Simulation summary

Formula & Symmetry & Case & Functional & Result \\
\hline
cadmium telluride & - & -2% equibiaxial strain in (001) & DFT (PBEsol) & strain energy per atom 3.834 meV/atom; average in-plane normal stress (+ tensile, − compressive) -0.848 GPa \\
Ge$_{2}$Sb$_{2}$Se$_{2}$Te$_{3}$ & Cm, #8 & +0.75% equibiaxial strain in (100) & r2SCAN meta-GGA & mean atomic volume 30 Å3/atom \\
Zn2SnSiO6 & R3 & +3.38% shear strain between [0001] and [1-100] & GW (G₀W₀@PBEsol) & theoretical E$_{g}$ (direct) 3.489 eV \\
ZrNiLi$_{2}$O$_{4}$ & C2/m, #12 & - & DFT-LDA & magnetic moment 0.2 μB per atom \\